PBEsol gives interstitial Fe in BN [F-43m] (charge +2) (remark: from a small supercell, whose images affect the defect strongly; rough, as an atom is too loosely held to be harmonic) a Fe–B stretching force constant for the 4 nearest B neighbors of 17.7 eV/Å², a Fe–N stretching force constant for the 3 nearest N neighbors of 17.8 eV/Å² and a radial spring constant between iron and the 4th to 6th closest nitrogen atoms of 15.3 eV/Å².